## bilayer of GaSe-type Ga2SeTe (Te-Ga-Ga-Se from the bottom) on ZrSe2 sliding from AbC AccA to AbC BaaB stacking, stacking notation starts at the bottom, capitals mark anions, common in-plane lattice imposed on the layers
HSE06-D3(BJ) on r2SCAN+rVV10 geometries results
remark: not checked against measurements
electrostatic potential step change (top − bottom, in vacuum): -92.9 mV
reversible 2D polarisation P$_⊥$ (half the absolute change in perpendicular dipole moment per unit area): 0.411 pC/m